Task: estimate the HSE06 on r²SCAN geometries result for an In atom (neighbours O at 2.03, 2.05, 2.22, 2.26, 2.27 and 2.60 Å; nearest metal Zn at 3.13 Å; 4.59 Å from the defect) at an O vacancy holding one H (charge 0; as H on metal; the missing O was bonded to 2 In and 1 Ga; nearest metals In at 1.7 Å, In at 2.1 Å, Ga at 2.9 Å, Zn at 3.0 Å and Ga at 3.1 Å) in amorphous InGaZnO4 of low density (5.53 g/cm³) (remark: a learned potential made the glass; it may ionize in a larger cell; this form is never the stable one in HSE06).
Answer: atomic s spin population ρs in the PAW sphere 0.002 electrons, atomic p spin population (PAW sphere) 0.000 electrons and d-orbital spin population in the atom's PAW sphere 0.000 electrons